First-principles data

Compound; Symmetry; System; Theory; Remark; Result
a-InGaZnO (In:Ga:Zn = 1:3:2); -; "O atom (bonded to 1 In, 2 Ga and 1 Zn; 2.80 Å from the defect) at an O vacancy holding two H (charge +2; as one H on metal and a hydroxyl; the missing O was bonded to 1 Ga and 3 Zn; nearest metals Ga at 1.7 Å, Zn at 2.1 Å, Zn at 2.2 Å, Zn at 2.7 Å and Ga at 3.0 Å)"; r²SCAN; "such values missed their lab check; a learned potential made the glass; includes a lasting rearrangement of the glass"; "electric quadrupole coupling constant C_Q of the O-17 nucleus 2.48 MHz; quadrupolar asymmetry parameter ηQ 0.71"
gas-phase addition pathway from OsO4 + Si2H6 to OsO2(SiH3O)2; -; -; PW6B95-D3(BJ)//ωB97X-D3(BJ); not checked against measurements; enthalpy of reaction at 298 K -278.1 kJ/mol
vapor-phase BCl(PH3) splitting into neutral BCl and PH3 fragments; -; -; B2GP-PLYP-D3(BJ)//ωB97X-D3(BJ); "not checked against measurements; a ground state's spin is unsure; the neutral has a lower form"; energy required to break the bond at T = 0 K 0.04 eV
ZnInGaO4; R3m; As on Zn's site, ordered model, charge +3; r²SCAN; -; distance of the arsenic atom from its nominal lattice position 0.14 angstrom